K2SnAsO (space group #11); r2SCAN+rVV10; distance between the nearest tin and oxygen atoms 2.00 angstrom; distance between the nearest potassium and oxygen atoms 2.56 angstrom; distance between the nearest tin and arsenic atoms 2.74 angstrom
Ti2RhCu (space group #123); r2SCAN; intraband plasma frequency 3.09 eV; rms Fermi velocity ⟨v_F²⟩^(1/2) 2.93 ×10⁵ m/s; product of electrical resistivity ρ and carrier mean free path λ 16.6 ×10⁻¹⁶ Ω m²; lowest plasma frequency ω_p 2.73 eV; Drude plasma energy (maximum over directions) 3.25 eV; electrical resistivity times electron mean free path (ρ·λ) for transport along the best axis 16.0 ×10⁻¹⁶ Ω m²
Mn2Mo3O8 (space group P63mc); r2SCAN+U; ΔE to next VB (same spin) 0.00 eV
V4Ga3Al2 (space group #12); r2SCAN; formation energy per atom -0.25 eV atom⁻¹
ErCl3 (space group #12); r2SCAN+rVV10; atomic volume 29.0 Å³/atom
YMgTl (space group #189); r2SCAN; interband ε_2 at 3 eV 14; interband ε_2 at 5 eV 7.2
FeSc2TiO6 (space group #1); r2SCAN+U (remark: Some of its fitted couplings may be false, so none of these values can be relied on); mean Fe spin magnetic moment including the spin polarization it induces 4 μB
NaCeSn2Cl8 (space group #2); HSE06; largest absolute integrated magnetization in any Ce atomic sphere 0.98 μB
Ba2CaPt2 (space group #127); r2SCAN; electric field gradient V_zz at Ba -6.48 ×10²¹ V/m²; electric field gradient asymmetry η at the barium nucleus 0.24; modulus of the barium nuclear quadrupole coupling e²Qq/h 37.0 MHz; highest nuclear quadrupole resonance frequency of barium 18.7 MHz; electric field gradient V_zz at Ca 2.18 ×10²¹ V/m²; electric field gradient asymmetry η at the calcium nucleus 0.00
Ca2Al3Sn (space group R-3m); r2SCAN; unscreened Drude ħω_p 5.07 eV; lowest principal unscreened plasma frequency 5.01 eV; lowest plasmon excitation energy 13.15 eV; plasmonic figure of merit −ε′/ε″ at 633 nm 0.43; percentage of solar radiation absorbed by an opaque slab 35 %; luminous transmittance of a 10 nm thick film 25 %
C18H18S4 (space group #14); r2SCAN with spin–orbit coupling; VB spin splitting 0.00 meV; valence-band spin-splitting constant 0.00 eV Å; conduction-electron spin splitting 0.00 meV; spin-splitting strength α in the conduction band 0.00 eV Å
Mn2CoZn (space group #99); r2SCAN; volume-specific absorption cross-section σ_abs/V of a small sphere in H₂O (400–700 nm) 12 μm²/μm³; volume-specific absorption cross-section σ_abs/V of a small sphere in H₂O (700–1350 nm) 5.3 μm²/μm³